Computed values

formula & space group & system & theory & result & measured \\
\hline
CoGe & Pnma & - & r²SCAN & formation energy -0.11 eV per atom & - \\
CsZnF3 & P63/mmc & - & HSE06, on the structure from r²SCAN & high-frequency dielectric constant (HSE06) 2.45 & - \\
SnSbSe$_3$ & P2$_1$/m & - & r²SCAN+rVV10 & crystal density 5.69 g/cc; energy relative to the most stable decomposition products 64 meV per atom; energy of cohesion 3.18 eV per atom; N(E$_F$) 0.44 per eV per atom & - \\
CuPdO$_3$ (copper palladium oxide) & C2/m & - & Meep, on r²SCAN+U with the gap of HSE06 & wire-grid extinction ratio (ER) at λ = 248 nm 35.0 dB; optical transmission through the wire-grid polarizer (WGP) at 248 nm 44 % & - \\
orthorhombic yttrium fluoride & - & (101) slab & r²SCAN & ionisation energy 9.18 eV & - \\
Ta$_2$NbRu$_3$ intermetallic & Pmma & - & r²SCAN & current spin polarisation (positive for majority spin) 0.00 %; lowest intraband plasma frequency over all polarization directions 2.60 eV; highest Drude plasma frequency along any direction 5.05 eV; resistivity × mean free path (ρλ) 13.1 10⁻¹⁶ Ω m²; minimum ρλ over the transport axes 9.8 10⁻¹⁶ Ω m²; highest ρλ among the transport axes 33.3 10⁻¹⁶ Ω m² & - \\
MgSi$_{10}$C$_{10}$ & R3m & temperature: 300 & r²SCAN & c-axis lattice thermal conductivity at 300 K from the Boltzmann transport equation with r2SCAN 44.13 W/(m K) & - \\
TbY$_3$O$_6$ (terbium yttrium oxide) & Ia-3 & - & HSE06 & formation energy -3.71 eV per atom & - \\
AgHg2GaS4 & Pmn21 & - & r²SCAN & computed bandgap 0.63 eV & - \\
Sn & Fm-3m & - & r²SCAN+rVV10 & computed bandgap 0.00 eV & Sn (α (gray tin), Fd-3m): band gap 0.0 eV (zero-gap) \\
MgZr$_2$Te$_3$ (magnesium zirconium telluride) & R3m & - & r²SCAN & atomic volume 24.9 Å³ per atom & - \\
cesium hexafluorostannate & P-3m1 & - & r²SCAN & G-modulus 12 GPa; Young's modulus E 31 GPa & - \\